DFT results

formula  case  functional  remark  result
(001)-oriented o-Hf0.5Zr0.5O2 (Pca2_1) between two shorted LaNiO3(001) electrodes terminated by NiO2 planes  8 cation planes thick, ordered alloy, cubic perovskite LaNiO3 strained to fit the film, abrupt single-domain model, polarization counted from cubic fluorite  HSE06 band edges on the r2SCAN+rVV10 line-up  this method missed its lab check; the electrode is strained by up to 6.2%; an electrode reconstructed; a band edge is near the Fermi level in r2SCAN+rVV10, so carriers may spill into the film  φ_Bn at the interface where P points from the electrode into the film 4.94 eV; electron injection barrier at the electrode to which the polarization points 4.76 eV; hole barrier Φ_h at the interface with negative bound polarization charge 0.83 eV; hole Schottky barrier height with polarization pointing toward the interface 1.00 eV
a shorted capacitor of tetragonal (P4mm) KNbO3 (001) between Fe(001) electrodes  17 cation planes thick, ending in KO, bcc Fe strained to fit the film, abrupt single-domain model  HSE06 band edges on the r2SCAN+rVV10 line-up  this method missed its lab check; sensitive to the k-mesh; carriers spilled into the film in r2SCAN+rVV10, so barriers and fields reflect a pinned band edge, not the interface  φ_Bn at the interface where P points from the electrode into the film 0.60 eV; electron injection barrier at the electrode to which the polarization points -0.25 eV; hole barrier Φ_h at the interface with negative bound polarization charge 2.31 eV; hole Schottky barrier height with polarization pointing toward the interface 3.16 eV
polar Pca2_1 Hf0.5Zr0.5O2(001) slab between two TiN(110) electrodes held at the same potential  ordered alloy, 8 cation layers thick, TiN (NaCl structure) strained to the film's in-plane lattice, single-domain state, abrupt interfaces, polarization zero at cubic fluorite  PBEsol on r2SCAN+rVV10 geometries  the same calculation in HSE06 missed its lab check  electron injection barrier at the electrode to which the polarization points 0.50 eV
ferroelectric o-phase (Pca21) HfO2 (001) layer between two grounded Pd (111) contacts  monodomain ferroelectric 8 cation layers thick, fcc Pd strained to be commensurate with it, sharp interfaces, zero of polarization at cubic fluorite  RPBE on r2SCAN+rVV10 geometries  the same calculation in HSE06 missed its lab check; the electrode is strained by up to 5.3%; an electrode reconstructed  φ_Bn at the interface where P points from the electrode into the film 2.50 eV; electron injection barrier at the electrode to which the polarization points 3.21 eV; hole barrier Φ_h at the interface with negative bound polarization charge 2.10 eV; hole Schottky barrier height with polarization pointing toward the interface 1.39 eV